Calculated properties

- cadmium pyroborate (Cd2B2O5) [P-1, no. 2], temperature: 300: HSE06 lattice thermal conductivity along the most conductive direction at 300 K from the Boltzmann transport equation with HSE06 2.93 W/mK, average isotopically pure lattice thermal conductivity at 300 K (BTE, HSE06) 2.41 W/mK, four-phonon scattering rate normalized to the total rate for heat-carrying phonons at 300 K (BTE at the HSE06 level) 17.6 %, Λ_50 at 300 K (phonon BTE, HSE06) 19.6 nm, a-axis lattice thermal conductivity at 300 K (BTE, HSE06) 2.69 W/mK, κ_L along b at 300 K (BTE, HSE06) 2.17 W/mK